rhombohedral Zn2Sc3AlO8 in R-3m, (0001) in-plane biaxial strain of +2%, no out-of-plane cell relaxation by PBEsol => average nearest-neighbour interatomic distance 2.005 Å, shortest bond length from Al to its first coordination sphere 1.987 Å, longest Al–X distance (X = first-shell neighbor) 1.987 Å
orthorhombic SnGe4Si in Imm2, (001) in-plane biaxial strain of +2%, no out-of-plane cell relaxation by PBEsol => average nearest-neighbour interatomic distance 2.515 Å, shortest bond length from Si to its first coordination sphere 2.478 Å, longest Si–X distance (X = first-shell neighbor) 2.596 Å
orthorhombic NiGe in Pnma, [001], [010] shear strain component = +3.38% by PBE => average nearest-neighbour interatomic distance 2.356 Å, shortest bond length from Ni to its first coordination sphere 2.356 Å, longest Ni–X distance (X = first-shell neighbor) 2.887 Å
PdNb2S6, nanosheet, biaxially strained in plane by +3.6% by PBE => average nearest-neighbour interatomic distance 2.437 Å, thickness between the outermost atoms 3.529 Å, shortest bond length from Nb to its first coordination sphere 2.513 Å, longest Nb–X distance (X = first-shell neighbor) 2.653 Å
rhombohedral MgZnSn2O6 in R3, (0001) in-plane biaxial strain of +3.6%, no out-of-plane cell relaxation by PBEsol => average nearest-neighbour interatomic distance 2.084 Å, shortest bond length from Mg to its first coordination sphere 2.122 Å, longest Mg–X distance (X = first-shell neighbor) 2.267 Å
Hf2Au in I4/mmm, +4.5% biaxial strain in the (001) plane, other dimensions held by PBE => average nearest-neighbour interatomic distance 3.060 Å, shortest bond length from Au to its first coordination sphere 3.060 Å, longest Au–X distance (X = first-shell neighbor) 3.392 Å
triclinic Zn4SnGeSi2N8 in P1, (001) in-plane biaxial strain of -3%, no out-of-plane cell relaxation by PBE => average nearest-neighbour interatomic distance 1.825 Å, shortest bond length from N to its first coordination sphere 1.717 Å, longest N–X distance (X = first-shell neighbor) 2.062 Å
MgCdW2O6 in Pmn21, -3.6% biaxial strain in the (010) plane, other dimensions held by PBEsol => average nearest-neighbour interatomic distance 1.978 Å, shortest bond length from Mg to its first coordination sphere 1.896 Å, longest Mg–X distance (X = first-shell neighbor) 2.334 Å
orthorhombic SnSiO4 in Cmmm, (001) in-plane biaxial strain of -3%, no out-of-plane cell relaxation by PBEsol => average nearest-neighbour interatomic distance 1.802 Å, shortest bond length from O to its first coordination sphere 1.706 Å, longest O–X distance (X = first-shell neighbor) 2.225 Å
Bi4SeTe5, nanosheet, +2% uniaxial strain along the shortest lattice vector, other dimensions fixed by PBE => average nearest-neighbour interatomic distance 3.058 Å, thickness between the outermost atoms 7.559 Å, shortest bond length from Se to its first coordination sphere 2.868 Å, longest Se–X distance (X = first-shell neighbor) 2.932 Å
orthorhombic NaMnAsO4 in Pnma, [010], [100] shear strain component = +1.2% by PBE (remark: not the ground state) => average nearest-neighbour interatomic distance 1.866 Å, shortest bond length from As to its first coordination sphere 1.703 Å, longest As–X distance (X = first-shell neighbor) 1.734 Å
AgCrP2Se6, sheet, +3.6% uniaxial strain in its plane, at right angles to a shortest lattice vector by PBEsol => average nearest-neighbour interatomic distance 2.307 Å, thickness between the outermost atoms 3.341 Å, shortest bond length from Cr to its first coordination sphere 2.515 Å, longest Cr–X distance (X = first-shell neighbor) 2.537 Å, in-plane strain perpendicular to the loading direction -1.494 %
orthorhombic MnFeNi2 in Pmmm, [001], [010] shear strain component = +3.38% by PBEsol => average nearest-neighbour interatomic distance 2.450 Å, shortest bond length from Fe to its first coordination sphere 2.450 Å, longest Fe–X distance (X = first-shell neighbor) 2.509 Å
InGaSe2, nanosheet, uniaxial strain of +3.2% parallel to the shortest primitive vector by PBE => average nearest-neighbour interatomic distance 2.588 Å, thickness between the outermost atoms 5.080 Å, shortest bond length from Se to its first coordination sphere 2.533 Å, longest Se–X distance (X = first-shell neighbor) 2.658 Å, in-plane strain perpendicular to the loading direction -0.828 %
Bi2NbTe3 in P-3m1, on the lattice of Bi2SbTe3 by PBEsol => average nearest-neighbour interatomic distance 3.123 Å, mean distance between the niobium site and the 6 closest atoms 2.919 Å
monoclinic GaAl2N3 in Cm, uniaxial ε_[100] = -3.6%, ε⊥ = 0 by PBE => average nearest-neighbour interatomic distance 1.889 Å, shortest bond length from Al to its first coordination sphere 1.872 Å, longest Al–X distance (X = first-shell neighbor) 1.893 Å
FeCo2Pt in P2/m, +1.12% shear strain between [010] and [100] by PBEsol => average nearest-neighbour interatomic distance 2.551 Å, shortest bond length from Co to its first coordination sphere 2.551 Å, longest Co–X distance (X = first-shell neighbor) 2.611 Å
ZrVN2 in Pmm2, on the lattice of NbVN2 by PBE => average nearest-neighbour interatomic distance 2.111 Å, mean distance between the zirconium site and the 6 closest atoms 2.213 Å
orthorhombic Ta3N5 in Imm2, (001) in-plane biaxial strain of +3%, no out-of-plane cell relaxation by r²SCAN => average nearest-neighbour interatomic distance 2.033 Å, shortest bond length from N to its first coordination sphere 2.003 Å, longest N–X distance (X = first-shell neighbor) 2.408 Å
Pt3NiSi4 in Pmc21, +1.5% biaxial strain in the (001) plane, other dimensions held by PBE => average nearest-neighbour interatomic distance 2.408 Å, shortest bond length from Ni to its first coordination sphere 2.385 Å, longest Ni–X distance (X = first-shell neighbor) 2.954 Å
Li2La2Ti3O10 in I4/mmm, +2% biaxial strain in the (110) plane, other dimensions held by PBEsol => average nearest-neighbour interatomic distance 1.995 Å, shortest bond length from Ti to its first coordination sphere 1.785 Å, longest Ti–X distance (X = first-shell neighbor) 1.979 Å
tetragonal BaSrMn2O6 in P4/mmm, at the lattice parameters of BaSrTa2O6 by PBEsol => average nearest-neighbour interatomic distance 2.177 Å, mean distance between the manganese site and the 6 closest atoms 2.026 Å
NaGaSSe, nanosheet by PBE => average nearest-neighbour interatomic distance 2.599 Å, thickness between the outermost atoms 5.753 Å, unit-cell edge length a 3.891 Å, mean distance between the sodium site and the 4 closest atoms 2.789 Å
tetragonal Pd2GeSi2 in I4/mmm, at the lattice parameters of Ni2GeSi2 by PBEsol => average nearest-neighbour interatomic distance 2.358 Å, mean distance between the palladium site and the 4 closest atoms 2.333 Å